Compound; Case; Functional; Remark; Minimum non-bonding separation of adsorbate O from surface Rh [Å]
adsorbed W(CO)6 on bare Rh(111); coverage 1.01 per nm², intact; r²SCAN+rVV10; at best metastable, as a reacted form is lower in r2SCAN+rVV10; 2.79